First-principles data

Calculations on the vapor-phase elimination of atomic I from CCl₂BrI to give CCl₂Br with ωB97M-V//ωB97X-D3(BJ) (remark: not checked against measurements) yield a BDE(0 K) of 1.57 eV. Calculations on the unimolecular gas-phase decomposition of Zr(CF₃)Cl₃ to ZrCl₃ + CF₃ with PBE0-D3(BJ)//ωB97X-D3(BJ) (remark: not checked against measurements) yield a BDE(0 K) of 2.66 eV. With ωB97M-V//ωB97X-D3(BJ), we obtain for the vapor-phase elimination of atomic Br from COBr to give CO (remark: not checked against measurements) a BDE(0 K) of -0.15 eV. With B2GP-PLYP-D3(BJ)//ωB97X-D3(BJ), we obtain for the gas-phase dissociation GaMeBr2 → GaBr2 + CH3 (remark: not checked against measurements) a BDE(0 K) of 3.06 eV. With r2SCAN-D4//ωB97X-D3(BJ), we obtain for the vapor-phase elimination of atomic O from MoOCl(NH₂) to give MoCl(NH₂) (remark: not checked against measurements; a ground state's spin is unsure) a BDE(0 K) of 6.62 eV. With r2SCAN-D4//ωB97X-D3(BJ), we obtain for the vapor-phase elimination of atomic Cl from Si₂HCl₅ to give SiHCl₂SiCl₂ (parent molecule: pentachlorodisilane) (remark: not checked against measurements) a BDE(0 K) of 4.47 eV. With CCSD(T)//ωB97X-D3(BJ), we obtain for the vapor-phase elimination of atomic H from SnH₂(OH)₂ to give SnH(OH)₂ (remark: not checked against measurements) a BDE(0 K) of 3.13 eV. Calculations on the gas-phase dissociation Mo(EtCp)(CO)2(NO) → Mo(CO)2(NO) + EtCp with B2GP-PLYP-D3(BJ)//ωB97X-D3(BJ) (remark: not checked against measurements; the double hybrid and the other functionals disagree; spin-contaminated) yield a BDE(0 K) of 6.08 eV. Calculations on the unimolecular gas-phase decomposition of SiH₂(SH) to SiH₂ + SH with B2GP-PLYP-D3(BJ)//ωB97X-D3(BJ) (remark: not checked against measurements) yield a BDE(0 K) of 2.88 eV. Calculations on the gas-phase dissociation GeMe2(OMe)2 → GeMe(OMe)2 + CH3 with ωB97M-V//ωB97X-D3(BJ) (remark: not checked against measurements) yield a BDE(0 K) of 3.45 eV. Calculations on the vapor-phase elimination of atomic O from IrOI to give IrI with PBE0-D3(BJ)//ωB97X-D3(BJ) (remark: not checked against measurements; a ground state's spin is unsure) yield a BDE(0 K) of 4.78 eV. With CCSD(T)//ωB97X-D3(BJ), we obtain for the vapor-phase elimination of atomic H from AlHI₂ to give AlI₂ (remark: not checked against measurements) a BDE(0 K) of 3.41 eV. Calculations on the gas-phase dissociation Al(SiMe3)Cl → Al(SiMe3) + Cl with PBE0-D3(BJ)//ωB97X-D3(BJ) (remark: not checked against measurements) yield a BDE(0 K) of 4.16 eV. With ωB97M-V//ωB97X-D3(BJ), we obtain for the vapor-phase elimination of atomic Cl from TaCl₃I to give TaCl₂I (remark: not checked against measurements; a ground state's spin is unsure) a BDE(0 K) of 4.42 eV. With ωB97M-V//ωB97X-D3(BJ), we obtain for the gas-phase dissociation Ru(CO)(CNMe) → Ru(CO) + CNMe (CNMe: methyl isocyanide) (remark: not checked against measurements; unsure, as CCSD(T) disagrees; a ground state's spin is unsure) a BDE(0 K) of 1.50 eV. With CCSD(T)//ωB97X-D3(BJ), we obtain for the gas-phase dissociation SnH2(C2H4) → SnH(C2H4) + H (remark: not checked against measurements) a BDE(0 K) of 2.62 eV. Calculations on the vapor-phase elimination of atomic H from LaH₃ to give LaH₂ with ωB97M-V//ωB97X-D3(BJ) (remark: not checked against measurements) yield a BDE(0 K) of 3.00 eV. Calculations on the vapor-phase elimination of atomic I from CH₂ClI to give CH₂Cl with CCSD(T)//ωB97X-D3(BJ) (remark: not checked against measurements) yield a BDE(0 K) of 2.06 eV. With CCSD(T)//ωB97X-D3(BJ), we obtain for the gas-phase dissociation MgH(vinyl) → MgH + C2H3 (remark: not checked against measurements) a BDE(0 K) of 3.10 eV. Calculations on the gas-phase dissociation nBuNH2 → nPr + CH2NH2 (parent molecule: butylamine) with ωB97M-V//ωB97X-D3(BJ) (remark: not checked against measurements) yield a BDE(0 K) of 3.41 eV. With CCSD(T)//ωB97X-D3(BJ), we obtain for the gas-phase dissociation NiI(NH2) → Ni(NH2) + I (remark: not checked against measurements; spin-contaminated) a BDE(0 K) of 2.94 eV. With ωB97M-V//ωB97X-D3(BJ), we obtain for the gas-phase dissociation La(CF3)2 → La(CF3) + CF3 (remark: not checked against measurements; spin-contaminated; the neutral has a lower form) a BDE(0 K) of 3.48 eV. With ωB97M-V//ωB97X-D3(BJ), we obtain for the gas-phase dissociation AlH(NHtBu) → Al(NHtBu) + H (remark: not checked against measurements) a BDE(0 K) of 1.63 eV. Calculations on the unimolecular gas-phase decomposition of NiCl₂(NH₃) to NiCl₂ + NH₃ with r2SCAN-D4//ωB97X-D3(BJ) (remark: not checked against measurements) yield a BDE(0 K) of 1.18 eV. Calculations on the unimolecular gas-phase decomposition of CH₃CO to CO + CH₃ (parent molecule: acetyl radical) with r2SCAN-D4//ωB97X-D3(BJ) (remark: not checked against measurements) yield a BDE(0 K) of 0.66 eV. With r2SCAN-D4//ωB97X-D3(BJ), we obtain for the gas-phase dissociation ZnCl(OEt) → Zn(OEt) + Cl (remark: not checked against measurements) a BDE(0 K) of 4.44 eV. Calculations on the gas-phase dissociation Hdmap → CH3CH(CH2)OH + NMe2 (parent molecule: 1-dimethylamino-2-propanol) with r2SCAN-D4//ωB97X-D3(BJ) (remark: not checked against measurements) yield a BDE(0 K) of 3.03 eV. Calculations on the gas-phase dissociation Hf(SiMe3)(OMe)3 → Hf(SiMe3)(OMe)2 + OCH3 with ωB97M-V//ωB97X-D3(BJ) (remark: not checked against measurements) yield a BDE(0 K) of 5.47 eV. With B2GP-PLYP-D3(BJ)//ωB97X-D3(BJ), we obtain for the gas-phase dissociation GaH(NMe2) → GaH + NMe2 (remark: not checked against measurements) a BDE(0 K) of 1.74 eV. With PBE0-D3(BJ)//ωB97X-D3(BJ), we obtain for the vapor-phase elimination of atomic H from H₂S to give SH (remark: not checked against measurements) a BDE(0 K) of 3.75 eV. With ωB97M-V//ωB97X-D3(BJ), we obtain for the gas-phase dissociation ZrCl3(NEt2) → ZrCl2(NEt2) + Cl (remark: not checked against measurements) a BDE(0 K) of 5.03 eV. Calculations on the unimolecular gas-phase decomposition of RuH₂(CO)₃ to RuH₂(CO)₂ + CO with PBE0-D3(BJ)//ωB97X-D3(BJ) (remark: not checked against measurements) yield a BDE(0 K) of 1.70 eV.